{"formula": "KCuPaS4", "sg": "P21/m", "xc": "r²SCAN", "CIELAB lightness L*": 68, "CIE a*": -4, "color parameter b*": 13, "C*ab": 13}
{"formula": "CLu₃Sn", "sg": "Pm3̄m, #221", "xc": "r²SCAN", "CIELAB lightness L*": 73, "CIE a*": -3, "color parameter b*": 5, "C*ab": 6}
{"formula": "CaPdZn2Si", "sg": "Imm2", "xc": "r²SCAN", "CIELAB lightness L*": 82, "CIE a*": 0.00, "color parameter b*": 6, "C*ab": 6}
{"formula": "Pd₃PtZn", "sg": "C2/c, #15", "xc": "r²SCAN", "CIELAB lightness L*": 84, "CIE a*": 0.00, "color parameter b*": 4, "C*ab": 4}
{"formula": "Al₃Th", "sg": "P6₃/mmc, #194", "xc": "r²SCAN", "CIELAB lightness L*": 85, "CIE a*": -1, "color parameter b*": 2, "C*ab": 2}
{"formula": "CGeTiV", "sg": "P3̄m1, #164", "xc": "r²SCAN", "CIELAB lightness L*": 74, "CIE a*": 3, "color parameter b*": 0.00, "C*ab": 3}
{"formula": "Nb2GaC", "sg": "R3m", "xc": "r²SCAN", "CIELAB lightness L*": 76, "CIE a*": 0.00, "color parameter b*": 3, "C*ab": 3}
{"formula": "CaH₉KRe", "sg": "Pnma, #62", "xc": "r²SCAN", "CIELAB lightness L*": 48, "CIE a*": 13, "color parameter b*": 16, "C*ab": 21}
{"formula": "C₄GaTi₆", "sg": "Cmcm, #63", "xc": "r²SCAN", "CIELAB lightness L*": 75, "CIE a*": 1, "color parameter b*": 0.00, "C*ab": 1}
{"formula": "Ba₂O₆RhY", "sg": "Fm3̄m, #225", "xc": "r²SCAN", "CIELAB lightness L*": 44, "CIE a*": 26, "color parameter b*": 9, "C*ab": 28}
{"formula": "BiIn₃Pt₁₂", "sg": "P4/mmm, #123", "xc": "r²SCAN", "CIELAB lightness L*": 83, "CIE a*": 2, "color parameter b*": 1, "C*ab": 2}
{"formula": "AgDyPb", "sg": "P6₃mc, #186", "xc": "r²SCAN", "CIELAB lightness L*": 79, "CIE a*": 0.00, "color parameter b*": 5, "C*ab": 5}
{"formula": "GeNbY", "sg": "P4/nmm, #129", "xc": "r²SCAN", "CIELAB lightness L*": 75, "CIE a*": 0.00, "color parameter b*": -5, "C*ab": 5}
{"formula": "WRh3Ir2", "sg": "Pmmn", "xc": "r²SCAN", "CIELAB lightness L*": 85, "CIE a*": 0.00, "color parameter b*": 1, "C*ab": 1}
{"formula": "Y6CN2S2", "sg": "C2/m", "xc": "r²SCAN", "CIELAB lightness L*": 62, "CIE a*": -1, "color parameter b*": 11, "C*ab": 11}
{"formula": "Au₇Bi₂In₂Sn", "sg": "C2/m, #12", "xc": "r²SCAN", "CIELAB lightness L*": 89, "CIE a*": 0.00, "color parameter b*": 5, "C*ab": 5}